Q: What does DFT-HSE06 give for B incorporated on the Mg sublattice adjacent to an interstitial H atom in MgO (charge +1, spin 1/2, about Cs symmetry, nucleus: Mg with 6 O at 2.07 to 2.12 Å, 4.69 Å from the atom with the most spin) (remark: this charge is never the stable one; the isotropic part lacks core polarization)?
A: The isotropic ²⁵Mg hyperfine coupling a is -6.39 MHz and the axial ²⁵Mg hyperfine coupling b (A∥ = a + 2b) is -0.61 MHz.